1. LaMnO(BO3) (space group Pnma): r²SCAN density 5.24 g/cm³, energy above competing phases 71 meV/atom, cohesive energy 6.39 eV/atom
2. CoPt2O6 (space group P-31m): r²SCAN density 8.68 g/cm³, cohesive energy 4.39 eV/atom
3. RaTcI6 (space group R-3m): r²SCAN+rVV10 density 5.65 g/cm³, energy above competing phases 61 meV/atom, cohesive energy 2.98 eV/atom
4. tetragonal strontium gadolinium tantalate (space group I4/m): r²SCAN density 7.03 g/cm³, energy above competing phases 21 meV/atom, cohesive energy 6.66 eV/atom